## Nb3Te4 (space group P63/m), -3% [1-100] uniaxial strain
SevenNet-0 (machine-learned potential) results
energy relative to the unstrained cell: 4.235 meV/atom
uniaxial stress, positive in tension: -1.682 GPa

## SrCaTi2O6 (space group I-42m), +1.6% equibiaxial strain in (001), other strain components zero
MACE-MPA-0 (machine-learned potential) results
energy relative to the unstrained cell: 6.925 meV/atom
mean in-plane stress, positive in tension: 5.629 GPa

## WCr3O8 (space group Pm), -1.5% equibiaxial strain in (001), other strain components zero
MACE-MPA-0 (machine-learned potential) results
energy relative to the unstrained cell: 4.466 meV/atom
mean in-plane stress, positive in tension: -4.269 GPa

## Mn3Ir (space group P63/mmc), (10-10)-plane biaxial strain: +1.6%
PET-OMAD-S (machine-learned potential) results
energy relative to the unstrained cell: 9.486 meV/atom
mean in-plane stress, positive in tension: 8.231 GPa

## 4H-Ge, (0001)-plane biaxial strain: +3%
GGA-PBEsol results
energy relative to the unstrained cell: 19.20 meV/atom
mean in-plane stress, positive in tension: 4.265 GPa

## SiGe7 (space group Amm2), strained +1.2% in shear between [100] and [010]
Tersoff (force field) results
energy relative to the unstrained cell: 0.458 meV/atom
shear stress: 0.548 GPa

## GeSi2 (space group P-3m1), (0001)-plane biaxial strain: +2.4%
Tersoff (force field) results
energy relative to the unstrained cell: 14.79 meV/atom
mean in-plane stress, positive in tension: 4.572 GPa

## Ge3Si3N8 (space group C2), -4.5% [001] uniaxial strain
GGA-PBEsol results
energy relative to the unstrained cell: 13.14 meV/atom
uniaxial stress, positive in tension: -8.543 GPa

## zinc-blende SiGe (space group F-43m), +1% uniaxial strain along [111]
Tersoff (force field) results
energy relative to the unstrained cell: 1.082 meV/atom
uniaxial stress, positive in tension: 1.627 GPa

## Mg4SiGe (space group P4/mmm), +1.5% [100] uniaxial strain
GGA-PBE results
energy relative to the unstrained cell: 1.510 meV/atom
uniaxial stress, positive in tension: 1.508 GPa

## CaSO4 (space group F-43m), -2% uniaxial strain along [111]
PET-MAD-S 1.6 (machine-learned potential) results
energy relative to the unstrained cell: 0.414 meV/atom
uniaxial stress, positive in tension: -0.303 GPa

## Cs2SnCdI6 (space group P4/m), (100)-plane biaxial strain: +1.5%
GGA-PBEsol results
remark: doubtful: it includes the strain energy of another functional's geometry
energy relative to the unstrained cell: 4.955 meV/atom